First-principles data

transition-state theory on rev-vdW-DF2//r2SCAN+rVV10 gives the reaction O-H* + InMe3 → O-InMe2* + CH4 (InMe3 = trimethylindium) at a full inhibitor layer of butanethiol (bound by BuSH + OH* → C4H9S* + H2O; 3.3 per nm²), less one molecule per cell, on amorphous HfO2 with 6.7×10¹⁴ OH/cm² (1.19 nm² surface unit cell, gas-phase pressure of 10 Pa) (remark: not checked against measurements; one patch of a glass that a learned potential made; with estimated vibrations) an Arrhenius activation energy for reaction from the adsorbed state (250 °C) of 0.68 eV, a log10(k/s⁻¹) from the adsorbed state at 250 °C of 6.6, a log10 of the reverse rate constant in s⁻¹ at 250 °C of -3.2, an E_A (Arrhenius) for volatile product desorption at 250 °C of 0.04 eV, a log10 of the rate coefficient for desorption of the gaseous product in s⁻¹ at 250 °C of 12.5 and a decadic logarithm of the reaction probability per incident molecule at 250 °C of -4.1. transition-state theory on rev-vdW-DF2//r2SCAN+rVV10 predicts that the reaction CoCp2 → C10H9Co* + H* (by C-H scission, and then H2O leaves to the gas, taking the surface's OH with it; CoCp2 = bis(cyclopentadienyl)cobalt) on amorphous-like RuO2 layer on Ru(0001) with 3.8 surface OH per nm² (modelling Ru's native oxide) (1.57 nm² surface unit cell, gas-phase pressure of 10 Pa) (remark: this method missed its lab check on sticking probabilities; crowded by its periodic images; its electronic state is in doubt; one patch of a glass that a learned potential made; the adsorbed molecule is an ion) has an Arrhenius activation energy for reaction from the adsorbed state (250 °C) of 1.24 eV and a log10(k/s⁻¹) from the adsorbed state at 250 °C of 0.2. transition-state theory on optB88-vdW//r2SCAN+rVV10 predicts that the reaction HfCpCl3 → C5H4Cl3Hf* + H* (by C-H scission; HfCpCl3 = trichloro(cyclopentadienyl)hafnium) at a full inhibitor layer of aniline (bound by aniline → C6H6N* + ½ H2; 2.7 per nm²) on bare W(110) (1.48 nm² cell, gas at 10 Pa) (remark: not checked against measurements; with estimated vibrations) has an Arrhenius activation energy for reaction from the adsorbed state (250 °C) of 1.46 eV, a log10(k/s⁻¹) from the adsorbed state at 250 °C of -1.8, a log10 of the reverse rate constant in s⁻¹ at 250 °C of 7.1 and a decadic logarithm of the reaction probability per incident molecule at 250 °C of -12.4. transition-state theory on r2SCAN+rVV10 gives the reaction [C10H22Si]H* + RuO4 → [C10H22Si]ORuO2(OH)* at a full inhibitor layer of (dimethylamino)dimethyl(octyl)silane (bound by SiMe2(nOct)(NMe2) + H* → SiC10H23* + C2H7N; 2.8 per nm²), less one molecule per cell, on amorphous SiO2 with 4.1 OH per nm² (1.45 nm² cell, gas at 10 Pa) (remark: not checked against measurements; one patch of a glass that a learned potential made; the reference layer relaxed to a lower form; the slab has a lower form; with estimated vibrations) an Arrhenius activation energy for reaction from the adsorbed state (250 °C) of 0.86 eV, a log10 of the first-order pre-exponential factor for reaction of the adsorbed species in s⁻¹ at 250 °C of 12.5, a log10(k/s⁻¹) from the adsorbed state at 250 °C of 4.2, a log10 of the reverse rate constant in s⁻¹ at 250 °C of -2.3 and a decadic logarithm of the reaction probability per incident molecule at 250 °C of -7.9. transition-state theory on rev-vdW-DF2//r2SCAN+rVV10 gives the reaction Ru(chd)(CO)2* + H2 → Ru(chd)(CO)2(H2) (which leaves the surface) on β-Si3N4(0001) with 6.0 OH and 6.0 NH per nm², carrying the product of Ru(chd)(CO)3 → Ru(chd)(CO)2* + CO (1.50 nm² surface unit cell, gas-phase pressure of 10 Pa) (remark: not checked against measurements; the reference surface relaxed to a lower form; the slab has a lower form) an Arrhenius activation energy for reaction from the adsorbed state (250 °C) of 0.43 eV, a log10(k/s⁻¹) from the adsorbed state at 250 °C of 8.2, a log10 of the reverse rate constant in s⁻¹ at 250 °C of 8.8 and a decadic logarithm of the reaction probability per incident molecule at 250 °C of -4.9. transition-state theory on rev-vdW-DF2//r2SCAN+rVV10 predicts that the reaction Ru(EtCp)(NC4H4) → C11H12NRu* + H* (by C-H scission, on the surface's metal atoms; Ru(EtCp)(NC4H4) = (ethylcyclopentadienyl)(pyrrolyl)ruthenium) at a full inhibitor layer of acetylacetone (enol) (bound by Hacac → C5H7O2* + ½ H2; 3.4 per nm²) on clean TiN(100) surface (1.78 nm² surface unit cell, gas-phase pressure of 10 Pa) (remark: not checked against measurements; from a constrained structure, not a true saddle; its electronic state is in doubt; with estimated vibrations) has an Arrhenius activation energy for reaction from the adsorbed state (250 °C) of 4.86 eV and a log10(k/s⁻¹) from the adsorbed state at 250 °C of -33.7. transition-state theory on r2SCAN+rVV10 gives the reaction [C6H6N]* + MoO2Cl2 → Cl* + [C6H6N]MoO2Cl at a full inhibitor layer of aniline (bound by aniline → C6H6N* + ½ H2; 3.9 per nm²), less one molecule per cell, on Mo(110) with a (2×1) overlayer of 0.5 ML O in threefold hollow sites (1.82 nm² surface unit cell, gas-phase pressure of 10 Pa) (remark: not checked against measurements; a lower path may exist; from a constrained structure, not a true saddle; the top may be a constrained point on the way into the layer; with estimated vibrations) an Arrhenius activation energy for reaction from the adsorbed state (400 °C) of 1.94 eV, a log10 of the first-order pre-exponential factor for reaction of the adsorbed species in s⁻¹ at 400 °C of 13.6, a log10(k/s⁻¹) from the adsorbed state at 400 °C of -0.9 and a decadic logarithm of the reaction probability per incident molecule at 400 °C of -3.5. transition-state theory on rev-vdW-DF2//r2SCAN+rVV10 predicts that the reaction Ru(EtCp)2 → C14H17Ru* + H* (by C-H scission; Ru(EtCp)2 = bis(ethylcyclopentadienyl)ruthenium) at a full inhibitor layer of butylphosphonic acid (bound by BuPO3H2 + OH* → PC4H10O3* + H2O; 3.4 per nm²) on amorphous MoO3 with an OH density of 4.1 nm⁻², as a model of native Mo oxide (1.46 nm² surface unit cell, gas-phase pressure of 10 Pa) (remark: not checked against measurements; a structure isn't fully relaxed; from a constrained structure, not a true saddle; one patch of a glass that a learned potential made; with estimated vibrations) has an Arrhenius activation energy for reaction from the adsorbed state (250 °C) of 2.48 eV, a log10(k/s⁻¹) from the adsorbed state at 250 °C of -10.3, a log10 of the reverse rate constant in s⁻¹ at 250 °C of -1.4 and a log10 of the forward rate per site in s⁻¹ at 250 °C, ignoring the reverse reaction of -19.7. transition-state theory on rev-vdW-DF2//r2SCAN+rVV10 predicts that the reaction butanal → butanal* (bound by its C and its O, with one of the surface's OH pulled off it and onto the C) on Cu2O(100) with bridging OH at an areal density of 5.6/nm², standing in for copper's native oxide (1.43 nm² surface unit cell, gas-phase pressure of 10 Pa) (remark: this method missed its lab check on sticking probabilities) has an Arrhenius activation energy for reaction from the adsorbed state (250 °C) of 0.84 eV, a log10(k/s⁻¹) from the adsorbed state at 250 °C of 3.7, a log10 of the reverse rate constant in s⁻¹ at 250 °C of 5.0 and a log10 of the forward rate per site in s⁻¹ at 250 °C, ignoring the reverse reaction of -3.7. transition-state theory on rev-vdW-DF2//r2SCAN+rVV10 gives the reaction [C8H17O3P]H* + HfCp(NMe2)3 → [C8H17O3P]Hf(C5H5)(NMe2)2* + HNMe2 (HfCp(NMe2)3 = (cyclopentadienyl)tris(dimethylamido)hafnium) at a full inhibitor layer of octylphosphonic acid (bound by OctPO3H2 → PC8H18O3* + ½ H2; 5.4 per nm²), less one molecule per cell, on Cu (111), bare (1.48 nm² surface unit cell, gas-phase pressure of 10 Pa) (remark: not checked against measurements; a structure isn't fully relaxed; from a constrained structure, not a true saddle; the reference layer relaxed to a lower form; the top may be a constrained point on the way into the layer; with estimated vibrations) an Arrhenius activation energy for reaction from the adsorbed state (250 °C) of 4.26 eV, a log10(k/s⁻¹) from the adsorbed state at 250 °C of -28.3 and a decadic logarithm of the reaction probability per incident molecule at 250 °C of -43.3. transition-state theory on HSE06-D3(BJ)//r2SCAN+rVV10 gives the reaction Si-H* + HfCl4 → Si-Cl* + HfHCl3 on Si(110) covered by a monolayer of hydrogen (one atom bound to each uppermost Si) (1.25 nm² surface unit cell, gas-phase pressure of 10 Pa) (remark: r2SCAN+rVV10 missed its lab check on sticking probabilities) an Arrhenius activation energy for reaction from the adsorbed state (250 °C) of 1.30 eV, a log10(k/s⁻¹) from the adsorbed state at 250 °C of -0.6, a log10 of the reverse rate constant in s⁻¹ at 250 °C of 9.4 and a decadic logarithm of the reaction probability per incident molecule at 250 °C of -12.6. transition-state theory on optB88-vdW//r2SCAN+rVV10 predicts that the reaction Ru(EtCp)* + H2 → RuH* + EtCpH on Ru(EtCp)(NC4H4)-exposed amorphous Ta2O5 (4.7 OH·nm⁻²) carrying O-Ru(EtCp)* from reaction with O-H*, with pyrrole released (1.27 nm² surface unit cell, gas-phase pressure of 10 Pa) (remark: not checked against measurements; a lower path may exist; one patch of a glass that a learned potential made; the slab has a lower form) has an Arrhenius activation energy for reaction from the adsorbed state (250 °C) of 1.22 eV, a log10(k/s⁻¹) from the adsorbed state at 250 °C of 0.8, a log10 of the reverse rate constant in s⁻¹ at 250 °C of 4.2 and a log10 of the forward rate per site in s⁻¹ at 250 °C, ignoring the reverse reaction of -7.4. transition-state theory on optB88-vdW//r2SCAN+rVV10 gives the reaction [C2H3O2]* + MoO2Cl2 → Cl* + [C2H3O2]MoO2Cl* at a full inhibitor layer of acetic acid (bound by AcOH → C2H3O2* + ½ H2; 5.2 per nm²) on uncovered cubic TaN(100) in a distorted form (1.54 nm² surface unit cell, gas-phase pressure of 10 Pa) (remark: not checked against measurements; an unconfirmed saddle; the adsorbed precursor is ionized, so this holds only at about one per cell; the ideal slab's distortion is peculiar to this cell; with estimated vibrations) an Arrhenius activation energy for reaction from the adsorbed state (400 °C) of 1.11 eV, a log10(k/s⁻¹) from the adsorbed state at 400 °C of 2.4 and a log10 of the forward rate per site in s⁻¹ at 400 °C, ignoring the reverse reaction of -3.2. transition-state theory on optB88-vdW//r2SCAN+rVV10 predicts that the reaction Ru(tmm)(CO)3 → Ru(tmm)(CO)2* + CO* (Ru(tmm)(CO)3 = tricarbonyl(trimethylenemethane)ruthenium) at a full inhibitor layer of (dimethylamino)trimethylsilane (bound by SiMe3(NMe2) → SiC5H14N* + H*; 2.7 per nm²), less one molecule per cell, on clean CoSi2(111) whose top three atomic planes are Si, Co and Si, in that order (1.10 nm² surface unit cell, gas-phase pressure of 10 Pa) (remark: not checked against measurements; from a constrained structure, not a true saddle; the top may be a constrained point on the way into the layer; with estimated vibrations) has an Arrhenius activation energy for reaction from the adsorbed state (250 °C) of 1.44 eV, a log10(k/s⁻¹) from the adsorbed state at 250 °C of -1.8, a log10 of the reverse rate constant in s⁻¹ at 250 °C of -5.3 and a decadic logarithm of the reaction probability per incident molecule at 250 °C of -11.1. transition-state theory on optB88-vdW//r2SCAN+rVV10 predicts that the reaction Hf(NMe2)4 → Hf(NMe2)3* + NMe2* (Hf(NMe2)4 = tetrakis(dimethylamido)hafnium) at a full inhibitor layer of octylphosphonic acid (bound by OctPO3H2 → PC8H18O3* + ½ H2; 5.7 per nm²) on Ru (0001), bare (1.57 nm² surface unit cell, gas-phase pressure of 10 Pa) (remark: not checked against measurements; a structure isn't fully relaxed; a surface atom is drawn up, over an unknown barrier; from a constrained structure, not a true saddle; with estimated vibrations) has an Arrhenius activation energy for reaction from the adsorbed state (250 °C) of 6.87 eV, a log10(k/s⁻¹) from the adsorbed state at 250 °C of -57.6 and a decadic logarithm of the reaction probability per incident molecule at 250 °C of -70.0. transition-state theory on HSE06-D3(BJ)//r2SCAN+rVV10 predicts that the reaction WF6 → WF5* + F* at a full inhibitor layer of bis(dimethylamino)dimethylsilane (bound by SiMe2(NMe2)2 + H* → SiC4H12N* + C2H7N; 1.8 per nm²) on amorphous Al2O3 with 7.2 OH per nm² (1.11 nm² cell, gas at 10 Pa) (remark: not checked against measurements; from a constrained structure, not a true saddle; one patch of a glass that a learned potential made; other bonds change too; the slab has a lower form; the top may be a constrained point on the way into the layer; with estimated vibrations) has an Arrhenius activation energy for reaction from the adsorbed state (400 °C) of 0.19 eV, a log10(k/s⁻¹) from the adsorbed state at 400 °C of 9.2 and a decadic logarithm of the reaction probability per incident molecule at 400 °C of -4.3. transition-state theory on optB88-vdW//r2SCAN+rVV10 gives the reaction Si3H8 → SiH(SiH3)2* + H* on bare Si0.5Ge0.5(100) slab whose surface dimers are buckled with p(2×2) periodicity (1.22 nm² surface unit cell, gas-phase pressure of 10 Pa) (remark: r2SCAN+rVV10 missed its lab check on sticking probabilities; a lower path may exist; one random arrangement of the alloy) an Arrhenius activation energy for reaction from the adsorbed state (250 °C) of 0.40 eV, a log10(k/s⁻¹) from the adsorbed state at 250 °C of 7.8, a log10 of the reverse rate constant in s⁻¹ at 250 °C of -4.3 and a decadic logarithm of the reaction probability per incident molecule at 250 °C of -1.9. transition-state theory on r2SCAN+rVV10 gives the reaction [C2H3O2]* + HfCl4 → Cl* + [C2H3O2]HfCl3* at a full inhibitor layer of acetic acid (bound by AcOH → C2H3O2* + ½ H2; 6.8 per nm²) on Co (0001), bare (1.47 nm² surface unit cell, gas-phase pressure of 10 Pa) (remark: not checked against measurements; from a constrained structure, not a true saddle; the top may be a constrained point on the way into the layer; with estimated vibrations) an Arrhenius activation energy for reaction from the adsorbed state (250 °C) of 0.19 eV, a log10 of the first-order pre-exponential factor for reaction of the adsorbed species in s⁻¹ at 250 °C of 12.1, a log10(k/s⁻¹) from the adsorbed state at 250 °C of 10.2, a log10 of the reverse rate constant in s⁻¹ at 250 °C of 1.1 and a log10 of the forward rate per site in s⁻¹ at 250 °C, ignoring the reverse reaction of 0.2. transition-state theory on r2SCAN+rVV10 gives the reaction Ru(EtCp)2 → C14H17Ru* + H* (by C-H scission; Ru(EtCp)2 = bis(ethylcyclopentadienyl)ruthenium) at a full inhibitor layer of butanethiol (bound by BuSH → C4H9S* + H*; 4.4 per nm²) on bare NiSi(010), in the setting Pnma, whose b is the shortest axis (1.13 nm² cell, gas at 10 Pa) (remark: not checked against measurements; a surface atom is drawn up, over an unknown barrier; from a constrained structure, not a true saddle; the slab has a lower form; with estimated vibrations) an Arrhenius activation energy for reaction from the adsorbed state (250 °C) of 4.28 eV, a log10 of the first-order pre-exponential factor for reaction of the adsorbed species in s⁻¹ at 250 °C of 13.0, a log10(k/s⁻¹) from the adsorbed state at 250 °C of -28.2 and a decadic logarithm of the reaction probability per incident molecule at 250 °C of -39.5. transition-state theory on rev-vdW-DF2//r2SCAN+rVV10 gives the reaction O-H* + MoO2(acac)2 → O-MoO2(acac)* + Hacac (MoO2(acac)2 = bis(acetylacetonato)dioxomolybdenum) on m-ZrO2(-111) hydroxylated with 4.5 bridging OH nm⁻² (1.33 nm² surface unit cell, gas-phase pressure of 10 Pa) (remark: this method missed its lab check on sticking probabilities; includes a rearrangement of the surface; with estimated vibrations) an Arrhenius activation energy for reaction from the adsorbed state (250 °C) of 0.80 eV and a log10(k/s⁻¹) from the adsorbed state at 250 °C of 6.6.